gaseous Mo(EtCp)(CO), name: carbonyl(ethylcyclopentadienyl)molybdenum | ωB97M-V//ωB97X-D3(BJ) (remark: a ground state's spin is unsure) | weight of Mo-centered 4d orbitals in the relaxed anion's excess-electron orbital 53 % | weight of C-centered 2p orbitals in the relaxed anion's excess-electron orbital 31 % | weight of O-centered 2p orbitals in the relaxed anion's excess-electron orbital 6 % | added-electron orbital character not attributable to occupied free-atom shells (geometry-optimized anion) 10 % | root-mean-square orbital radius r_rms of the excess electron (relaxed anion) 2.0 Å
gas-phase reaction [BCl2(NH2)]2 → 2 BCl2(NH2) | ωB97M-V//PBE0-D3(BJ) (remark: not checked against measurements) | ΔH_diss at 298 K 66.5 kJ/mol | free energy change ΔG for the reaction at 298 K, 1 bar 6 kJ/mol | free energy change ΔG for the reaction at 500 K, 1 bar -37 kJ/mol | free energy change ΔG for the reaction at 700 K, 1 bar -79 kJ/mol
gas-phase reaction InH2(SiMe3) → InH + SiHMe3 | CCSD(T)//PBE0-D3(BJ) (remark: not checked against measurements) | one-step activation enthalpy at 298 K 118.7 kJ/mol
solution-phase exchange [TaO(OH)₄(H₂O)]⁻ + H₄SiO₄ ⇄ [TaO(H₃SiO₄)(OH)₃(H₂O)]⁻ + H₂O (solvent: water), ligand, in any protonation state: silicate | r2SCAN-D4/SMD//B3LYP-D4 with 12 explicit outer waters (remark: not checked against measurements, and ωB97M-V/SMD's mean absolute error on binding constants is 1.8 log units) | log_10 K (25 °C) 3.2
intralayer N interstitial in free-standing monolayer WSi₂N₄ | HSE06 (remark: the same atoms are lower as another defect; not checked against measurements) | binding energy of the free neutral atom to the sheet (positive if bound) -1.48 eV
gas-phase dissociation ZnCl(O2CH)⁺ (rearranged) → ZnCl⁺ + O2CH | ωB97M-V//ωB97X-D3(BJ) (remark: not checked against measurements) | reaction energy for dissociation at 0 K 2.57 eV
I loss from SiIN(C(CH₃)(NCH(CH₃)₂))(CH(CH₃)₂)* to give SiN(C(CH₃)(NCH(CH₃)₂))(CH(CH₃)₂)* + I* on CoSi(100) (Co/Si-terminated) | rev-vdW-DF2 (remark: not checked against measurements) | energy of reaction with all species adsorbed separately 0.13 eV
clean (0001) surface of ruthenium, Cl atom (in Cl3Si; bonded to Si) of reacted SiCl4 (split into Cl3Si (on Ru) and Cl (on Ru)), adsorbed at a surface density of 0.99 × 10¹⁴ per cm² | PBEsol ΔSCF on r2SCAN+rVV10 geometries (remark: not checked against measurements; other products may be lower) | Cl 2p3/2 BE shift (after adding the work function of the surface without adsorbates, reference: Cl attached to Si in SiCl₄ vapor) -2.48 eV
the gas-phase dissociative electron attachment e⁻ + RuBr2(CO)3 → RuBr(CO)3 + Br⁻ | PBE0-D3(BJ)//ωB97X-D3(BJ) (remark: not checked against measurements) | thermochemical threshold Eth(0 K) -0.74 eV
decomposition of adsorbed MoO₂(CH₃)I to adsorbed MoO₂I and adsorbed CH₃ on the Mo(110) surface | r2SCAN+rVV10//rev-vdW-DF2 (remark: the same calculation in rev-vdW-DF2 missed its lab check; the barrier may be too low, as DFT didn't follow the whole path) | intrinsic activation energy of the surface step, from the adsorbed reactant 0.32 eV
reaction cyclo[CH2CH2CH2CH2CH2]* → cyclo[CH2CH2CH2CH2CH]* + H* on N-terminated ε-TaN(10-11) | RPBE//rev-vdW-DF2 | intrinsic activation energy of the surface step, from the adsorbed reactant 0.57 eV | transition-state energy referenced to the vapour-phase reactant 0.62 eV
IrCl₃ + B → IrCl₂ + BCl reaction with all species adsorbed on Ir(111) | RPBE//rev-vdW-DF2 | barrier height from the separately adsorbed reactants 0.76 eV
cubic indium(III) phosphide (F-43m), bismuth replacing indium (Bi_In) | r2SCAN+rVV10 | minimum Bi–P interatomic distance in charge state +1 2.69 Å | Bi off-site displacement, q = +1 0.02 Å | minimum Bi–P interatomic distance in charge state 0 2.71 Å | Bi off-site displacement, q = 0 0.21 Å
reaction acac* → CH3CCHC(CH3)O* + O* on Al-terminated θ-CuAl2(001), acac: acetylacetonate | harmonic transition-state theory on rev-vdW-DF2 (remark: this method missed its lab check on barriers; the surface itself rearranges) | log10 kf(200 °C) in s⁻¹ 11.9 | log10 kf(300 °C) in s⁻¹ 12.2 | log10 kf(400 °C) in s⁻¹ 12.4
the fcc Cu(111) / about 10 Å of melt-quenched TaN / fcc Cu(111) junction, mean of 3 small samples, listed from the bottom up, close-packed rows parallel, the two leads aligned | r2SCAN + Landauer transport (remark: this method missed its lab check on sharp joins of pure metals; a learned potential made the glass) | AR 3.51 fΩ m²
a-InGaZnO₄ at a low density of 5.24 g/cm³, In atom (bonded to 5 O; to 4 O without the defect; 2.41 Å from the defect) at interstitial H (charge -1; as a hydroxyl; nearest metals In at 2.4 Å, In at 2.5 Å, Zn at 2.6 Å, Zn at 2.8 Å and Ga at 3.1 Å) | r2SCAN (remark: not checked against measurements; a learned potential made the glass; metals trap two of the electrons, and in HSE06 such forms are almost never as stable as charge +1; includes a lasting rearrangement of the glass; without the cell's charged background, about 0.2 eV higher per unit of positive charge; with the core hole its sign may differ) | ΔEB(In 1s, initial state) with respect to the pristine-film In average -0.29 eV | initial-state In 1s core-level binding energy shift relative to the same atom in the defect-free structure -0.47 eV